First-principles data

GGA-PBEsol predicts that F diffusion in bulk bcc Mo (remark: the same calculation in r2SCAN missed its lab check) has an activation energy for diffusion (including any defect formation energy) of 0.65 eV.

RPBE gives Au diffusion along the Σ9 (221)[1-10] symmetric tilt grain boundary in fcc Cu (remark: the same calculation in r2SCAN missed its lab check) a Q along [11-4] (formation + migration) of 0.91 eV.

RPBE gives Ta diffusion along the (10-11)[1-210] symmetric tilt grain boundary in hcp Ru (remark: the same calculation in r2SCAN missed its lab check) a Q along [1-210] (formation + migration) of 3.63 eV, a Q along [10-1-2] (formation + migration) of 4.27 eV, an activation energy in the easiest direction minus the bulk value of -1.12 eV and an activation energy in the easiest direction minus the bulk value, plus the segregation energy of -1.47 eV.

r²SCAN gives F diffusion along the Σ5 (210)[001] symmetric tilt grain boundary in fcc Al (remark: this method missed its lab check) a Q along [001] (formation + migration) of 0.44 eV, a Q along [1-20] (formation + migration) of 0.59 eV, an activation energy in the easiest direction minus the bulk value of -0.42 eV and an activation energy in the easiest direction minus the bulk value, plus the segregation energy of -1.20 eV.

r²SCAN gives grain boundary diffusion of O along the Σ7 (321)[-111] symmetric tilt boundary in fcc Rh (remark: this method missed its lab check) a Q along [-111] (formation + migration) of 0.53 eV, a Q along [1-45] (formation + migration) of 0.89 eV, an activation energy in the easiest direction minus the bulk value of -1.00 eV and an activation energy in the easiest direction minus the bulk value, plus the segregation energy of -1.99 eV.

r²SCAN gives grain-boundary self-diffusion of Ag along the Σ5 (210)[001] STGB in fcc Ag (remark: this method missed its lab check) a Q along [001] (formation + migration) of 0.53 eV.

r²SCAN predicts that grain-boundary self-diffusion of Au along the Σ5 (310)[001] STGB in fcc Au (remark: this method missed its lab check; may depend on the cell's width) has a Q along [1-30] (formation + migration) of 0.52 eV and an activation energy in the easiest direction minus the bulk value of -0.51 eV.

r²SCAN predicts that Ti diffusion along the Σ9 (114)[1-10] symmetric tilt grain boundary in bcc W (remark: this method missed its lab check) has a Q along [1-10] (formation + migration) of 3.17 eV, a Q along [22-1] (formation + migration) of 4.08 eV, an activation energy in the easiest direction minus the bulk value of -2.40 eV and an activation energy in the easiest direction minus the bulk value, plus the segregation energy of -2.88 eV.